Crystal & Method & Result \\
\hline
P42/mnm CoF2(100) on I4/mmm Cs2HgO2(001) & r²SCAN+rVV10 & work of separation W$_{sep}$ 0.244 J m-2; d$_{min}$ (film–substrate) 3.15 Å; interface dipole 2.10 eV \\
PtSe$_{2}$(0001) (P$\bar{3}$m1) grown on TiSi$_{2}$(010) (Cmcm) & r²SCAN+rVV10 & work of separation W$_{sep}$ 1.41 J m-2; d$_{min}$ (film–substrate) 2.50 Å; work function difference (PtSe$_{2}$ minus TiSi$_{2}$) 1.09 eV \\
MgCu$_{2}$(100) (Fd$\bar{3}$m) grown on HoTl(110) (Pm$\bar{3}$m) & r²SCAN+rVV10 & work of separation W$_{sep}$ 2.20 J m-2; d$_{min}$ (film–substrate) 2.62 Å; work function difference (MgCu$_{2}$ minus HoTl) 0.574 eV \\
PtSn(10$\bar{1}$0) (P6$_{3}$/mmc) grown on ZrC(100) (Fm$\bar{3}$m) & r²SCAN+rVV10 & work of separation W$_{sep}$ 1.72 J m-2; d$_{min}$ (film–substrate) 2.03 Å; work function difference (PtSn minus ZrC) 0.431 eV \\